Calculated properties

Ni2AlSi [Fm-3m, No. 225]
functional: GGA-PBEsol
net spin moment: 0.00 Bohr magnetons per atom

Hf2Mn3Co [R-3m]
functional: r²SCAN
remark: the magnetic order is undecided
net spin moment: 1.33 Bohr magnetons per atom

CaMnO3 [Pnma, No. 62]
functional: r2SCAN+U
net spin moment: 0.00 Bohr magnetons per atom

tetragonal Ruddlesden–Popper La4Ni3O10
functional: r²SCAN
remark: the magnetic order is undecided
net spin moment: 0.05 Bohr magnetons per atom

Mn3Al [Pm-3m, No. 221]
functional: r²SCAN
net spin moment: 0.00 Bohr magnetons per atom

TiSn3O5 [P2_1/c, No. 14]
functional: r2SCAN+rVV10
net spin moment: 0.00 Bohr magnetons per atom

ScGeNbO6 [Pbcn, No. 60]
functional: r²SCAN
net spin moment: 0.00 Bohr magnetons per atom

CaRuO5 [Cc, No. 9]
functional: r²SCAN
remark: the magnetic order is undecided
net spin moment: 0.00 Bohr magnetons per atom

CsFeO2 [I-42d, No. 122]
functional: r2SCAN+U
net spin moment: 0.00 Bohr magnetons per atom

InNbWN4 [P-1, No. 2]
functional: r²SCAN
net spin moment: 0.00 Bohr magnetons per atom

CuMgCrTe3 [P3m1, No. 156]
functional: r2SCAN+rVV10
remark: the magnetic order is undecided
net spin moment: 0.51 Bohr magnetons per atom

CuC5 [R-3m, No. 166]
functional: r2SCAN+rVV10
net spin moment: 0.00 Bohr magnetons per atom